Simulation summary

When Zn5Se4Te (space group R3m) is calculated with Stillinger-Weber (force field), the mean atomic volume is 24.0 Å³ per atom.

We ran PBE on CuAu-ordered GaSb$_{0.5}$As$_{0.5}$ and found that its mean atomic volume is 26.8 Å³ per atom.

We ran PET-OMAD-S (machine-learned potential) on SnCSi$_{4}$ (space group P1) and found that its mean atomic volume is 18.0 Å³ per atom.

We ran PBEsol on Ag$_{8}$O$_{3}$F (space group P$\bar{3}$m1) and found that its mean atomic volume is 13.8 Å³ per atom.

When Cu2WS2Se2 (space group Fmm2) is calculated with MACE-MPA-0+D3(BJ) (machine-learned potential), the mean atomic volume is 22.1 Å³ per atom.

When GeTiO$_{4}$ (space group P312) is calculated with rigid-ion Morse (force field) (remark: doubtful), the mean atomic volume is 22.0 Å³ per atom.

We ran PBEsol on Zr2Ta3 (space group R-3m) and found that its mean atomic volume is 19.1 Å³ per atom.

When CdHgSeTe (space group P3m1) is calculated with Stillinger-Weber (force field), the mean atomic volume is 30.9 Å³ per atom.

When WZrTe$_{4}$ (space group Pmn2$_{1}$) is calculated with PBE+D3(BJ), the mean atomic volume is 26.0 Å³ per atom.

When ordered Sn$_{0.125}$Si$_{0.875}$ (space group P$\bar{4}$3m) is calculated with PET-OMAD-S (machine-learned potential), the mean atomic volume is 21.6 Å³ per atom.

We ran PBE+D3 on MgZnSiO4 (space group Imma) and found that its mean atomic volume is 9.8 Å³ per atom.

When ordered Ga$_{0.5}$Al$_{0.5}$Sb (space group P$\bar{4}$m2) is calculated with PBE, the mean atomic volume is 30.0 Å³ per atom.